Ca-Pt-Au compound CaPt₄Au (F4̄3m, #216)
functional: DFT (r2SCAN)
plasma energy: 4.63 eV
√⟨v_F²⟩: 3.78 ×10⁵ m/s
bulk resistivity × electron mean free path: 10.7 ×10⁻¹⁶ Ω m²

Tb₃Au₃Sb₄ (terbium gold antimonide) (I4̄3d, #220)
functional: DFT (r2SCAN)
remark: 4f levels left out
energy above hull (E_hull): 0.0 meV per atom
D_calc: 10.63 g/cc
formation energy with SOC: -0.952 eV atom⁻¹

Y₁₀Ta₄O₂₅ (yttrium tantalum oxide) (Pm, #6)
functional: DFT (r2SCAN)
volume per atom: 13.0 Å³/atom

Dy(OH)₂Cl (P2₁/m, #11)
functional: r²SCAN+rVV10
elastic stiffness constant C11: 114 GPa
elastic stiffness constant C12: 53.6 GPa
elastic stiffness constant C13: 18.4 GPa
elastic stiffness constant C22: 165 GPa
elastic stiffness constant C23: 51.8 GPa
elastic stiffness constant C33: 102 GPa

Sr-Pa-Sc-Bi compound Sr₂PaScBi₄ (P2/m, #10)
functional: r²SCAN+rVV10
average Bader charge of Sr: 1.39 e
average Bader charge of Pa: 1.65 e
average Bader charge of Sc: 1.57 e
average Bader charge of Bi: -1.50 e

CeNiBeP₂ (cerium nickel beryllium phosphide) (I4̄m2, #119)
functional: hybrid DFT (HSE06)
theoretical energy band gap: 0.00 eV

Rb₂Np₃O₈(TeO₃)₂ (P1̄, #2)
functional: r²SCAN+U
average QTAIM atomic volume of Rb: 26.5 Å³
average QTAIM atomic volume of Np: 14.3 Å³
average QTAIM atomic volume of Te: 22.5 Å³
average QTAIM atomic volume of O: 16.3 Å³

Fr₂PbF₈ (francium lead fluoride) (C2/m, #12)
functional: r²SCAN shifted to the HSE06 gap
refractive index along the b axis at 589 nm: 1.36
refractive index along a* (λ = 589 nm): 1.37
nc(589 nm): 1.40

PdRhTe₃ (palladium rhodium telluride) (Cmc2₁, #36)
functional: DFT (r2SCAN)
optical absorption per unit volume of a small spherical particle in water between 400 and 700 nm: 15 μm²/μm³
optical absorption per unit volume of a small spherical particle in water between 700 and 1350 nm: 6.1 μm²/μm³

Na2Ba6Mn2Ru2O17 (P63/mmc)
functional: r²SCAN+U
B/G: 1.97
longitudinal speed of sound: 4.92 km s⁻¹
speed of sound (transverse waves): 2.71 km s⁻¹
average speed of sound: 3.02 km s⁻¹
TD: 364 K
glass limit of κ_lat: 0.94 W/mK

C₁₆H₂₀N₈O₈Zn (P1̄, #2)
functional: r²SCAN+rVV10
elastic stiffness constant C45: 5.9 GPa
elastic stiffness constant C46: 9.8 GPa
elastic stiffness constant C56: 4.3 GPa

Sr₂YCu₂FeO₇ (Ima2, #46)
functional: r²SCAN+U
theoretical direct band gap: 1.57 eV